Calculated properties

C$_{12}$H$_8$MnN$_4$S$_2$ (C2/c, monoclinic) was studied in r2SCAN+rVV10 (remark: without LO-TO splitting), where its highest-frequency Γ mode without LO–TO splitting equals 3222 cm^-1.
Cr3 In1 Te8 V1 (R3m, rhombohedral) was studied in r2SCAN+rVV10 (remark: has imaginary modes; without LO-TO splitting), where its highest-frequency Γ mode without LO–TO splitting equals 236 cm^-1.